Calculated properties

| Crystal | Case | Functional | Remark | Result |
|---|---|---|---|---|
| graphite cut parallel to the (0001) plane | one impact of a neutral 42 eV Ar atom, θ = 0° from the surface normal, impact parameters b_1 = 0.70 Å and b_2 = 0.72 Å (both top-layer C), T_slab = 0 K, depth = 0 at the topmost host atom, negative above | r2SCAN molecular dynamics | one trajectory, not a mean | projectile KE after 0.9 fs 42.02 eV; projectile KE after 5.5 fs 41.67 eV; projectile KE after 10.1 fs 38.88 eV; projectile KE after 15.1 fs 27.60 eV; projectile KE after 18.7 fs 16.09 eV; projectile KE after 23.3 fs 6.51 eV |
| clean Pt(111) surface | one impact of a neutral 6.8 eV Xe atom, approach at 45° from perpendicular, extrapolated incoming path passing two first-layer Pt atoms at 1.37 and 0.74 Å, target temperature 0 K, depth increasing inward from the highest host atom | r2SCAN molecular dynamics | one trajectory, not a mean | projectile KE after 113.1 fs 3.69 eV; projectile KE after 136.5 fs 3.50 eV; projectile KE after 191 fs 4.17 eV; projectile KE after 243.1 fs 4.24 eV; projectile KE after 295.3 fs 4.20 eV; projectile KE after 347.7 fs 4.16 eV |
| rearranged form of amorphous SiO2 with F | one impact of a neutral 5 eV F atom, incident along the normal, aimed at a point 0.1 Å from the highest Si atom, on a line that passes 0.89 Å from F 0.8 Å above the top and 0.10 Å from Si 0.4 Å below the top, slab at 0 K, depths below the host's highest atom, negative above it | r2SCAN molecular dynamics | one trajectory, not a mean; a learned potential made the glass | projectile KE after 1.3 fs 5.02 eV; projectile KE after 10.1 fs 5.06 eV; projectile KE after 19 fs 4.42 eV; projectile KE after 24.8 fs 2.68 eV; projectile KE after 32.3 fs 1.87 eV; projectile KE after 47 fs 1.59 eV |
| clean W(100) surface | one impact of a neutral 8 eV He atom, θ = 0° from the surface normal, impact parameters b_1 = 1.86 Å and b_2 = 1.91 Å (both top-layer W), T_slab = 0 K, depth = 0 at the topmost host atom, negative above | r2SCAN molecular dynamics | one trajectory, not a mean | projectile KE after 0.7 fs 7.94 eV; projectile KE after 4 fs 7.78 eV; projectile KE after 7.4 fs 7.40 eV; projectile KE after 10.9 fs 6.63 eV; projectile KE after 14.7 fs 5.10 eV; projectile KE after 19.3 fs 2.84 eV |
| bare monoclinic HfO2(-111) | one impact of a neutral 15 eV Ar atom, incident along the normal, aimed at a point 0.1 Å from the highest atom, which is O, on a line that passes 0.10 Å from O at the top and 1.82 Å from Hf 0.9 Å below the top, slab at 0 K, depths below the host's highest atom, negative above it | r2SCAN molecular dynamics | one trajectory, not a mean | projectile KE after 93.8 fs 1.28 eV; projectile KE after 120.8 fs 1.29 eV |
| Mo(110), with half a layer of O in threefold hollows (2×1) | one impact of a neutral 25 eV Ar atom, normal impact, in-plane distance from the aim point 0.72 Å for O (height 1.1 Å) and 0.97 Å for Mo (depth 0.1 Å), sample at 0 K, depths referenced to the topmost host atom, negative outward | r2SCAN molecular dynamics | one trajectory, not a mean | projectile KE after 1.2 fs 25.01 eV; projectile KE after 7.1 fs 24.84 eV; projectile KE after 13.1 fs 23.32 eV; projectile KE after 19.5 fs 16.58 eV; projectile KE after 29.1 fs 7.02 eV; projectile KE after 36.9 fs 1.66 eV |
| F-passivated 2×1 Si(100) surface with each dimer atom capped by a single F | one impact of a neutral 15 eV Ar atom, incident along the normal, on a line that passes 1.31 Å from Si 2.5 Å below the top and 0.63 Å from Si 3.9 Å below the top, slab at 0 K, depths below the host's highest atom, negative above it | r2SCAN molecular dynamics | one trajectory, not a mean | projectile KE after 48.8 fs 12.06 eV; projectile KE after 57.7 fs 9.11 eV; projectile KE after 68.5 fs 5.29 eV; projectile KE after 82.6 fs 3.36 eV; projectile KE after 157.6 fs 2.63 eV; projectile KE after 211.6 fs 3.08 eV |